First-principles data

r2SCAN+U gives rhombohedral Cl8 Li3 Mn1 Na3 in R-3m a splitting between the top valence band and the next same-spin band of 0.09 eV.